Computed values

- wurtzite AlN [P63mc], B on Al's site next to Ca on Al's site, charge 0, spin 1/2, about Cs symmetry, nucleus: Al with 4 N at 1.88 to 1.90 Å, 4.59 Å from the atom with the most spin, mean of 2 alike: DD-PBE0 on HSE06 geometries quadrupole coupling eQVzz/h of ²⁷Al 1.02 MHz, net spin on the atom (in its Voronoi cell) 0.004 electrons